formula; functional; remark; result
hexagonal La (0001) on top of LiPd (0001); r2SCAN+rVV10; -; "ideal work of separation 3.39 J/m2; minimum distance across the interface d_min 2.62 Å; contact potential difference (CPD) -1.86 eV"
Na (110)/ZrO₂ (101) (tetragonal zirconia structure) interface; r2SCAN+rVV10; this method failed a lab check: a work of adhesion's change between two substrates; "ideal work of separation 0.53 J/m2; Wad (capped at 2γ_metal) 0.53 J/m2; contact angle (CA) 0 degrees"
Ca₂SnO₄ (010) on top of BaO (100); r2SCAN+rVV10; -; "ideal work of separation 1.21 J/m2; minimum distance across the interface d_min 2.07 Å; potential step due to the interface dipole 2.55 eV"
LiB₃O₅ (100) on top of Gd₂O₃ (110); r2SCAN+rVV10; -; "ideal work of separation 1.67 J/m2; minimum distance across the interface d_min 1.41 Å; potential step due to the interface dipole 1.48 eV"
Ru (101̄0) on top of TiSe (101̄0); r2SCAN+rVV10; -; "ideal work of separation 3.33 J/m2; minimum distance across the interface d_min 2.37 Å; contact potential difference (CPD) 0.92 eV"
HoMg (100) on top of AlGaAs₂ (001) [zincblende (100)]; r2SCAN+rVV10; this method failed a lab check: work of separation; ideal work of separation 2.43 J/m2
Na (110)/SrF₂ (111) (fluorite type) interface; r2SCAN+rVV10; this method failed a lab check: a work of adhesion's change between two substrates; "ideal work of separation 0.27 J/m2; Wad (capped at 2γ_metal) 0.27 J/m2; contact angle (CA) 88 degrees"
Ag (111)/NbSi₂ (0001) (C40 type) interface; r2SCAN+rVV10; -; "ideal work of separation 2.26 J/m2; Wad (capped at 2γ_metal) 2.26 J/m2; contact angle (CA) 34 degrees; interface distance d_int 2.29 Å"
Pm-3m CoAl(111) on P63/mmc BN(0001); r2SCAN+rVV10; this method failed a lab check: work of separation; ideal work of separation 0.77 J/m2
ZnGeP₂ (100) on top of CaMnO₃ (010); r2SCAN+rVV10; -; "ideal work of separation 1.78 J/m2; minimum distance across the interface d_min 1.86 Å; potential step due to the interface dipole -1.88 eV"
CuAl (001) on top of cubic SrZrO₃ (110); r2SCAN+rVV10; this method failed a lab check: work of separation; ideal work of separation 1.46 J/m2
Nb₂AlC (0001) on top of TaO₂ (100); r2SCAN+rVV10; -; "ideal work of separation 2.90 J/m2; minimum distance across the interface d_min 2.03 Å; contact potential difference (CPD) 0.04 eV"
TaC (100) on top of YNiSb (100); r2SCAN+rVV10; this method failed a lab check: work of separation; ideal work of separation 1.98 J/m2
SrPd₂ (100) on top of MnS (100); r2SCAN+rVV10; this method failed a lab check: work of separation; ideal work of separation 1.36 J/m2
YP (100) on top of cubic NbN (100); r2SCAN+rVV10; -; "ideal work of separation 1.21 J/m2; minimum distance across the interface d_min 2.47 Å; contact potential difference (CPD) 0.91 eV"
P42/mnm Ti2N(210) on Pm-3m YMg(110); r2SCAN+rVV10; -; "ideal work of separation 2.49 J/m2; minimum distance across the interface d_min 2.23 Å; contact potential difference (CPD) 0.26 eV"
I4/mmm SrO2(001) on R-3 CaPdF6(11-20); r2SCAN+rVV10; -; "ideal work of separation 0.58 J/m2; minimum distance across the interface d_min 2.40 Å; potential step due to the interface dipole -2.47 eV"
HfS₂ (0001) on top of InGaSb₂ (112) [zincblende (110)]; r2SCAN+rVV10; -; "ideal work of separation 0.21 J/m2; minimum distance across the interface d_min 3.44 Å; potential step due to the interface dipole 0.54 eV"
hexagonal CdS (112̄0) on top of Ag₂O (110); r2SCAN+rVV10; -; "ideal work of separation 0.99 J/m2; minimum distance across the interface d_min 2.26 Å; potential step due to the interface dipole 0.94 eV"
Ag (001)/Li₃PO₄ (110) (lithiophosphate type) interface; r2SCAN+rVV10; this method failed a lab check: a work of adhesion's change between two substrates; "ideal work of separation 0.40 J/m2; Wad (capped at 2γ_metal) 0.40 J/m2; contact angle (CA) 134 degrees"
Co(0001) on Ca-ended CaZrO3(010) (orthorhombic perovskite structure); r2SCAN+rVV10; this method failed a lab check: a work of adhesion's change between two substrates; "ideal work of separation 1.56 J/m2; Wad (capped at 2γ_metal) 1.56 J/m2; contact angle (CA) 113 degrees"
Ru (0001)/CoSi (001) (FeSi type) interface; r2SCAN+rVV10; this method failed its lab check; "ideal work of separation 4.35 J/m2; Wad (capped at 2γ_metal) 4.35 J/m2; contact angle (CA) 70 degrees"
Ce (111)/Ta₂O₅ (100) (B-type pentoxide type) interface; r2SCAN+rVV10; this method failed its lab check; "ideal work of separation 2.24 J/m2; Wad (capped at 2γ_metal) 2.24 J/m2; contact angle (CA) 56 degrees"
Ni₃C (011̄2) on top of TeO₂ (101); r2SCAN+rVV10; this method failed a lab check: work of separation; ideal work of separation 1.70 J/m2